Task: estimate the DFT (LDA) result for polar orthorhombic (Pca21) ZrO2 with Ti on 6.25% of the cation sites ((111) film at -2% biaxial strain, one quasi-random Zr30Ti2O64 cell, single domain, axis 1 the long one and 3 along the polarization as counted from fluorite) (remark: not checked against measurements).
Answer: e33 -2.43 C/m2, e31 -1.14 C/m2, e32 -2.05 C/m2, e15 -0.18 C/m2 and e24 0.85 C/m2

Task: estimate the DFT-r2SCAN result for polar orthorhombic (Pca21) ZrO2 with Ni on 9.38% of the cation sites and compensating vacancies on 4.69% of the O sites (σ = 0, Zr29Ni3O61 SQS (one configuration), monodomain, direction 1 = longest axis, direction 3 = +P defined from the fluorite structure) (remark: not checked against measurements).
Answer: e33 -0.67 C/m2, e31 -0.29 C/m2, e32 -1.43 C/m2, e15 0.12 C/m2 and e24 0.81 C/m2

Q: What does DFT-PBEsol give for B4-type GaN with 33.3% of its cation sites occupied by Sc, columnar dopant ordering along the c axis (unstrained single-domain Ga32Sc16N48 supercell) (remark: not checked against measurements)?
A: The e33 is 1.56 C/m2, the e31 is -0.50 C/m2, the e15 is -0.27 C/m2 and the e31,eff of a substrate-clamped thin film is -1.27 C/m2.

Q: What does DFT-r2SCAN give for polar orthorhombic (Pca21) HfO2 with Si on 6.25% of the cation sites ((001) film at -2% biaxial strain, one quasi-random Hf30Si2O64 cell, single domain, axis 1 the long one and 3 along the polarization as counted from fluorite) (remark: not checked against measurements)?
A: The e33 is -0.93 C/m2, the e31 is -2.12 C/m2, the e32 is -1.90 C/m2, the e15 is -0.36 C/m2 and the e24 is 1.01 C/m2.

Task: estimate the r²SCAN+rVV10 result for polar orthorhombic (Pca21) HfO2 with La on 12.5% of the cation sites and compensating vacancies on 3.12% of the O sites ((001) layer strained biaxially by 0%, random alloy modelled by a single Hf28La4O62 SQS, no domain walls, long axis as 1 and polarization direction as 3, fluorite taken as the nonpolar reference) (remark: not checked against measurements).
Answer: e33 -0.64 C/m2, e31 -1.01 C/m2, e32 -1.34 C/m2, e15 -0.03 C/m2 and e24 0.47 C/m2

Task: estimate the DFT (LDA) result for wurtzite AlN with Zn on 6.25% of the cation sites and Mo on 2.08% of the cation sites (stress-free, one quasi-random Al44Zn3MoN48 cell, single domain) (remark: not checked against measurements).
Answer: e33 1.73 C/m2, e31 -0.67 C/m2, e15 -0.34 C/m2 and e31,eff of a substrate-clamped thin film -1.25 C/m2

Q: What does r²SCAN+rVV10 give for wurtzite GaN with Gd on 33.3% of the cation sites ((0001) film at -2% biaxial strain, one quasi-random Ga32Gd16N48 cell, single domain) (remark: not checked against measurements)?
A: The e33 is 1.00 C/m2, the e31 is -0.77 C/m2, the e15 is -0.59 C/m2 and the e31,eff of a substrate-clamped thin film is -1.26 C/m2.

Q: What does r²SCAN+rVV10 give for wurtzite GaN alloyed with B at 2.08% of the cation sites (fully relaxed, single Ga47BN48 SQS, single domain) (remark: not checked against measurements)?
A: The e33 is 0.76 C/m2, the e31 is -0.43 C/m2, the e15 is -0.30 C/m2 and the e31,eff of a substrate-clamped thin film is -0.62 C/m2.

Q: What does DFT-PBEsol give for polar orthorhombic Hf0.5Zr0.5O2 (space group 29) with a cation-site Ti fraction of 6.25% ((111) layer strained biaxially by +1%, random alloy modelled by a single Hf15Zr15Ti2O64 SQS, no domain walls, long axis as 1 and polarization direction as 3, fluorite taken as the nonpolar reference) (remark: not checked against measurements)?
A: The e33 is -1.89 C/m2, the e31 is -3.04 C/m2, the e32 is -2.24 C/m2, the e15 is -0.57 C/m2 and the e24 is 0.62 C/m2.

Task: estimate the r²SCAN+rVV10 result for wurtzite GaN alloyed with Lu at 8.33% of the cation sites ((0001) thin film under 0% biaxial strain, one quasirandom Ga44Lu4N48 supercell, monodomain state) (remark: not checked against measurements).
Answer: e33 1.03 C/m2, e31 -0.49 C/m2, e15 -0.30 C/m2 and e31,eff of a substrate-clamped thin film -0.82 C/m2

Q: What does DFT-r2SCAN give for polar orthorhombic (Pca21) ZrO2 with Si on 6.25% of the cation sites ((111) film at -2% biaxial strain, one quasi-random Zr30Si2O64 cell, single domain, axis 1 the long one and 3 along the polarization as counted from fluorite) (remark: not checked against measurements; the polar phase is strongly distorted)?
A: The e33 is -1.96 C/m2, the e31 is -0.98 C/m2, the e32 is -1.99 C/m2, the e15 is -0.12 C/m2 and the e24 is 1.22 C/m2.

Task: estimate the DFT-HSE06 result for polar orthorhombic (Pca21) ZrO2 with Mn on 3.12% of the cation sites and compensating vacancies on 1.56% of the O sites (σ = 0, Zr31MnO63 SQS (one configuration), monodomain, direction 1 = longest axis, direction 3 = +P defined from the fluorite structure) (remark: not checked against measurements).
Answer: e33 -1.21 C/m2, e31 -1.80 C/m2, e32 -1.72 C/m2, e15 -0.29 C/m2 and e24 0.61 C/m2